Computed values

ωB97M-V//r2SCAN+rVV10 run on chlorinated (-111) facet of m-HfO2 carrying 9.2 Cl per square nanometre, reaction Hf(N2H4)* + 4 Cl* → Hf vacancy + HfCl4(N2H4)(g) at a top Hf atom (originally bonded to 4 O and 3 Cl), 1.31 nm² supercell (remark: not checked against measurements; includes the strain of a crowded layer; may include a rearrangement of the surface) finished: desorption energy (E_des) of the etch product = 2.41 eV
rev-vdW-DF2//r2SCAN+rVV10 run on F-covered monoclinic ZrO2(-111), 18.0 F atoms/nm², reaction Zr(NMe2)3* + F* → Zr vacancy + ZrF(NMe2)3(g) at a top Zr atom (originally bonded to already come out onto the surface, 6.4 Å from its site, and has 6 F), rebuilt surface structure, A_cell = 1.33 nm² (remark: not checked against measurements; includes a rearrangement of the surface; the surface has many rebuilt forms, and lower ones may exist; the surface is metastable, as it has a lower form) finished: desorption energy (E_des) of the etch product = 2.31 eV
ωB97M-V//r2SCAN+rVV10 run on LaCl3(10-10), reaction La(hfac)* + 2 Cl* → La vacancy + LaCl2(hfac)(g) at a top La atom (originally bonded to 8 Cl), 1.96 nm² supercell (remark: not checked against measurements) finished: desorption energy (E_des) of the etch product = 4.99 eV
ωB97M-V//r2SCAN+rVV10 run on LaF3(0001), reaction La(hfac)3* → La vacancy + La(hfac)3(g) at a top La atom (originally bonded to 9 F), 1.33 nm² cell (remark: not checked against measurements; a state may be metastable; crowded by its periodic images) finished: desorption energy (E_des) of the etch product = 5.58 eV